First-principles data

BaO12Sr3Zr4 in P-42m, biaxial ε∥ = +0.5%, (001) plane / PET-OMAD-S (machine-learned potential) / energy relative to the unstrained cell 0.589 meV/atom / mean in-plane stress, positive in tension 1.355 GPa
PdPt7 in Fm-3m, biaxial ε∥ = +2.25%, (001) plane / PET-MAD-S 1.6 (machine-learned potential) / energy relative to the unstrained cell 4.062 meV/atom / mean in-plane stress, positive in tension 1.854 GPa
HfPdSi in Pnma, biaxial ε∥ = +1.5%, (001) plane / DFT-r2SCAN / energy relative to the unstrained cell 7.125 meV/atom / mean in-plane stress, positive in tension 4.677 GPa
Ag2Al2S3Te in C2, +1.6% uniaxial strain along [001], other dimensions held / DFT-PBEsol / energy relative to the unstrained cell 1.459 meV/atom / uniaxial stress, positive in tension 1.339 GPa
B2BaNa2O6Sr in Cm, biaxial ε∥ = -1%, (100) plane / DFT-PBEsol / energy relative to the unstrained cell 1.365 meV/atom / mean in-plane stress, positive in tension -1.485 GPa
Ga3InNi4 in R-3m, +4.5% axial strain along [11-20] at fixed cross-section / PET-OMat-S (machine-learned potential) / energy relative to the unstrained cell 16.10 meV/atom / uniaxial stress, positive in tension 8.026 GPa
C4H16Cl6N2Pt in Immm, -1.6% uniaxial strain parallel to [100] / r2SCAN+rVV10 / energy relative to the unstrained cell 0.231 meV/atom / uniaxial stress, positive in tension -0.363 GPa
orthorhombic perovskite strontium zirconium oxide in Pnma, biaxial ε∥ = +1%, (100) plane / rigid-ion Morse (force field) / energy relative to the unstrained cell 2.360 meV/atom / mean in-plane stress, positive in tension 2.671 GPa